Calculated properties

With r2SCAN+U, we obtain for NiRhF6 [R-3] a 15 component of the elastic stiffness tensor in Voigt notation of -2.0 GPa.

With DFT-r2SCAN, we obtain for Mg5PdAg2 [Pbam, No. 55] a 44 component of the elastic stiffness tensor in Voigt notation of 41.2 GPa, a 55 component of the elastic stiffness tensor in Voigt notation of 31.5 GPa and a 66 component of the elastic stiffness tensor in Voigt notation of 3.0 GPa.

Calculations on LaPt6B2 [P6/mmm, No. 191] with DFT-r2SCAN yield a 11 component of the elastic stiffness tensor in Voigt notation of 275 GPa, a 12 component of the elastic stiffness tensor in Voigt notation of 152 GPa, a 13 component of the elastic stiffness tensor in Voigt notation of 106 GPa, a 33 component of the elastic stiffness tensor in Voigt notation of 374 GPa and a 44 component of the elastic stiffness tensor in Voigt notation of 23.2 GPa.

With r2SCAN+rVV10, we obtain for Ge4Se3S [P-1] a 45 component of the elastic stiffness tensor in Voigt notation of 0.3 GPa, a 46 component of the elastic stiffness tensor in Voigt notation of 0.0 GPa and a 56 component of the elastic stiffness tensor in Voigt notation of -0.1 GPa.

With DFT-r2SCAN, we obtain for LaPtGa6 [P4/mmm, No. 123] a 11 component of the elastic stiffness tensor in Voigt notation of 144 GPa, a 12 component of the elastic stiffness tensor in Voigt notation of 60.0 GPa, a 13 component of the elastic stiffness tensor in Voigt notation of 73.1 GPa, a 33 component of the elastic stiffness tensor in Voigt notation of 147 GPa, a 44 component of the elastic stiffness tensor in Voigt notation of 37.3 GPa and a 66 component of the elastic stiffness tensor in Voigt notation of 27.7 GPa.

Calculations on Sr5CaMg4 [P4/mmm, No. 123] with DFT-r2SCAN yield a 11 component of the elastic stiffness tensor in Voigt notation of 28.2 GPa, a 12 component of the elastic stiffness tensor in Voigt notation of 13.7 GPa, a 13 component of the elastic stiffness tensor in Voigt notation of 15.0 GPa, a 33 component of the elastic stiffness tensor in Voigt notation of 25.5 GPa, a 44 component of the elastic stiffness tensor in Voigt notation of 18.5 GPa and a 66 component of the elastic stiffness tensor in Voigt notation of 17.5 GPa.

With DFT-r2SCAN, we obtain for LaMn2Ge2 [I4/mmm, No. 139] a 11 component of the elastic stiffness tensor in Voigt notation of 163 GPa, a 12 component of the elastic stiffness tensor in Voigt notation of 33.7 GPa, a 13 component of the elastic stiffness tensor in Voigt notation of 48.5 GPa, a 33 component of the elastic stiffness tensor in Voigt notation of 127 GPa, a 44 component of the elastic stiffness tensor in Voigt notation of 61.2 GPa and a 66 component of the elastic stiffness tensor in Voigt notation of 54.2 GPa.

With DFT-r2SCAN, we obtain for Y2RhPt [Amm2, No. 38] a 11 component of the elastic stiffness tensor in Voigt notation of 138 GPa, a 12 component of the elastic stiffness tensor in Voigt notation of 97.2 GPa, a 13 component of the elastic stiffness tensor in Voigt notation of 105 GPa, a 22 component of the elastic stiffness tensor in Voigt notation of 131 GPa, a 23 component of the elastic stiffness tensor in Voigt notation of 68.6 GPa and a 33 component of the elastic stiffness tensor in Voigt notation of 161 GPa.

With DFT-r2SCAN, we obtain for Cu4O(PO4)2 [Pnma, No. 62] a 44 component of the elastic stiffness tensor in Voigt notation of 25.5 GPa, a 55 component of the elastic stiffness tensor in Voigt notation of 37.7 GPa and a 66 component of the elastic stiffness tensor in Voigt notation of 62.0 GPa.

With r2SCAN+rVV10, we obtain for C12H12N2Te2 [P-1, No. 2] a 24 component of the elastic stiffness tensor in Voigt notation of 0.4 GPa, a 25 component of the elastic stiffness tensor in Voigt notation of -0.1 GPa, a 26 component of the elastic stiffness tensor in Voigt notation of 0.6 GPa, a 34 component of the elastic stiffness tensor in Voigt notation of 1.4 GPa, a 35 component of the elastic stiffness tensor in Voigt notation of -0.1 GPa and a 36 component of the elastic stiffness tensor in Voigt notation of -1.5 GPa.

Calculations on BaGeSe3 [C2/m, No. 12] with r2SCAN+rVV10 yield a 46 component of the elastic stiffness tensor in Voigt notation of 5.0 GPa.

With DFT-r2SCAN, we obtain for Sc6NiCu5 [Cmmm, No. 65] a 44 component of the elastic stiffness tensor in Voigt notation of 48.0 GPa, a 55 component of the elastic stiffness tensor in Voigt notation of 47.8 GPa and a 66 component of the elastic stiffness tensor in Voigt notation of 39.4 GPa.

Calculations on SrBi(BO3)2 [C2/c, No. 15] with DFT-r2SCAN yield a 44 component of the elastic stiffness tensor in Voigt notation of 24.0 GPa, a 55 component of the elastic stiffness tensor in Voigt notation of 27.2 GPa, a 66 component of the elastic stiffness tensor in Voigt notation of 72.1 GPa, a 15 component of the elastic stiffness tensor in Voigt notation of 18.2 GPa, a 25 component of the elastic stiffness tensor in Voigt notation of 3.6 GPa and a 35 component of the elastic stiffness tensor in Voigt notation of 16.5 GPa.

Calculations on Ca3Ir4Ge4 [I-43m, No. 217] with DFT-r2SCAN yield a 11 component of the elastic stiffness tensor in Voigt notation of 195 GPa, a 12 component of the elastic stiffness tensor in Voigt notation of 101 GPa and a 44 component of the elastic stiffness tensor in Voigt notation of 43.5 GPa.

With DFT-r2SCAN, we obtain for BiInO2 [R-3m, No. 166] a 11 component of the elastic stiffness tensor in Voigt notation of 197 GPa, a 12 component of the elastic stiffness tensor in Voigt notation of 89.7 GPa, a 13 component of the elastic stiffness tensor in Voigt notation of 65.3 GPa, a 33 component of the elastic stiffness tensor in Voigt notation of 297 GPa, a 44 component of the elastic stiffness tensor in Voigt notation of 20.1 GPa and a 14 component of the elastic stiffness tensor in Voigt notation of -0.6 GPa.

With r2SCAN+rVV10, we obtain for C9H15BN8 [P-1, No. 2] a 44 component of the elastic stiffness tensor in Voigt notation of 6.4 GPa, a 55 component of the elastic stiffness tensor in Voigt notation of 2.2 GPa, a 66 component of the elastic stiffness tensor in Voigt notation of 7.6 GPa, a 14 component of the elastic stiffness tensor in Voigt notation of 0.3 GPa, a 15 component of the elastic stiffness tensor in Voigt notation of -0.4 GPa and a 16 component of the elastic stiffness tensor in Voigt notation of 4.4 GPa.